Compound, Symmetry, System, Method, Result
GaAl3N3P, "Cm, monoclinic", "point defect Si_Al (site 3 of 6), site fraction 1/12", PBEsol+D3, calculated gap between the highest occupied and lowest unoccupied levels 0.000 eV
RbMgAuTe2, "C2/m, monoclinic", "neutral point defect V_Mg, simulation box of 30 atoms", DFT (PBEsol), calculated gap between the highest occupied and lowest unoccupied levels 0.978 eV
Ag2CdGeS4, Pmn21, "Pb substituting for Ge, 1 in 4", DFT-LDA, calculated gap between the highest occupied and lowest unoccupied levels 0.287 eV
ZrSiO4 (zirconium silicate), "I4_1/amd, tetragonal", "point defect Mo_Zr, site fraction 1/6", CAM-B3LYP, calculated gap between the highest occupied and lowest unoccupied levels 0.000 eV; cell spin magnetic moment 2 μ_B; largest single-site spin moment (m_max) 1.452 μ_B